First-principles data

1. Zn4TeSe3 in Pm-3m: PBEsol Poisson's ratio (Hill average) 0.304, longitudinal speed of sound in a polycrystal 4.314 km/s, transverse speed of sound in a polycrystal 2.289 km/s, elastic Debye temperature 283.0 K
2. In<sub>3</sub>BN<sub>4</sub> in P-43m: HISS Poisson's ratio (Hill average) 0.290, longitudinal speed of sound in a polycrystal 6.834 km/s, transverse speed of sound in a polycrystal 3.716 km/s, elastic Debye temperature 537.1 K
3. WNiSi<sub>2</sub> in Cm: PBEsol Poisson's ratio (Hill average) 0.341, longitudinal speed of sound in a polycrystal 5.732 km/s, transverse speed of sound in a polycrystal 2.814 km/s, elastic Debye temperature 402.8 K
4. MoCaSe4 in I4_1/a: PBEsol Poisson's ratio (Hill average) 0.401, longitudinal speed of sound in a polycrystal 3.190 km/s, transverse speed of sound in a polycrystal 1.297 km/s, elastic Debye temperature 146.6 K
5. CaInF<sub>6</sub> in Fm-3m: LDA Poisson's ratio (Hill average) 0.394
6. Lu<sub>6</sub>Al<sub>2</sub>O in Fm-3m: PBEsol Poisson's ratio (Hill average) 0.230, longitudinal speed of sound in a polycrystal 3.801 km/s, transverse speed of sound in a polycrystal 2.252 km/s, elastic Debye temperature 267.6 K
7. CdLaAuGa in F-43m: HSE06 Poisson's ratio (Hill average) 0.364, longitudinal speed of sound in a polycrystal 3.229 km/s, transverse speed of sound in a polycrystal 1.493 km/s, elastic Debye temperature 176.4 K
8. BaSrMgMoO<sub>6</sub> in F-43m: PBEsol Poisson's ratio (Hill average) 0.248, longitudinal speed of sound in a polycrystal 6.535 km/s, transverse speed of sound in a polycrystal 3.784 km/s, elastic Debye temperature 536.8 K
9. LiTiRhGe in F-43m: PBEsol Poisson's ratio (Hill average) 0.287, longitudinal speed of sound in a polycrystal 6.024 km/s, transverse speed of sound in a polycrystal 3.293 km/s, elastic Debye temperature 460.5 K
10. Nb<sub>3</sub>Mo<sub>5</sub> in Im-3m: LDA Poisson's ratio (Hill average) 0.321, longitudinal speed of sound in a polycrystal 6.255 km/s, transverse speed of sound in a polycrystal 3.209 km/s, elastic Debye temperature 427.8 K
11. BaCdO<sub>2</sub> in R-3m: PBEsol Poisson's ratio (Hill average) 0.425, longitudinal speed of sound in a polycrystal 4.112 km/s
12. LaRhGa in Amm2: PBEsol Poisson's ratio (Hill average) 0.356, longitudinal speed of sound in a polycrystal 4.008 km/s, transverse speed of sound in a polycrystal 1.897 km/s, elastic Debye temperature 227.4 K
13. CsTcF<sub>6</sub> in Fm-3m: AM05 Poisson's ratio (Hill average) 0.383
14. rock-salt CaSe: r²SCAN Poisson's ratio (Hill average) 0.219, longitudinal speed of sound in a polycrystal 5.162 km/s, transverse speed of sound in a polycrystal 3.098 km/s, elastic Debye temperature 343.3 K
15. Cu3PSe4 in P-43m: r²SCAN Poisson's ratio (Hill average) 0.336, longitudinal speed of sound in a polycrystal 4.416 km/s, transverse speed of sound in a polycrystal 2.197 km/s, elastic Debye temperature 268.1 K
16. GaNbO<sub>4</sub> in F-43m: PBEsol Poisson's ratio (Hill average) 0.412, longitudinal speed of sound in a polycrystal 6.738 km/s, transverse speed of sound in a polycrystal 2.612 km/s, elastic Debye temperature 301.7 K
17. NbPtIr<sub>4</sub> in F-43m: PBEsol Poisson's ratio (Hill average) 0.331, longitudinal speed of sound in a polycrystal 4.959 km/s, transverse speed of sound in a polycrystal 2.493 km/s, elastic Debye temperature 333.7 K
18. CaNbOsGa in F-43m: PBEsol Poisson's ratio (Hill average) 0.345, longitudinal speed of sound in a polycrystal 4.796 km/s, transverse speed of sound in a polycrystal 2.333 km/s, elastic Debye temperature 306.2 K
19. VWP<sub>2</sub> in Imm2: PBEsol Poisson's ratio (Hill average) 0.252, longitudinal speed of sound in a polycrystal 6.678 km/s, transverse speed of sound in a polycrystal 3.845 km/s, elastic Debye temperature 533.0 K
20. CrAl<sub>4</sub> in Im-3m: LDA Poisson's ratio (Hill average) 0.200, longitudinal speed of sound in a polycrystal 7.980 km/s, transverse speed of sound in a polycrystal 4.888 km/s, elastic Debye temperature 620.2 K
21. antiperovskite Sc<sub>3</sub>CSn: PET-OMAD-S (machine-learned potential) Poisson's ratio (Hill average) 0.183, longitudinal speed of sound in a polycrystal 6.600 km/s, transverse speed of sound in a polycrystal 4.111 km/s, elastic Debye temperature 514.9 K
22. LaAlBr<sub>6</sub> in Fm-3m: AM05 Poisson's ratio (Hill average) 0.317, longitudinal speed of sound in a polycrystal 3.832 km/s, transverse speed of sound in a polycrystal 1.983 km/s, elastic Debye temperature 194.2 K
23. TaPtTl in F-43m: PBEsol Poisson's ratio (Hill average) 0.349, longitudinal speed of sound in a polycrystal 3.962 km/s, transverse speed of sound in a polycrystal 1.909 km/s, elastic Debye temperature 234.2 K
24. Sc<sub>3</sub>GaO in Pm-3m: PBEsol Poisson's ratio (Hill average) 0.232, longitudinal speed of sound in a polycrystal 6.834 km/s, transverse speed of sound in a polycrystal 4.037 km/s, elastic Debye temperature 528.6 K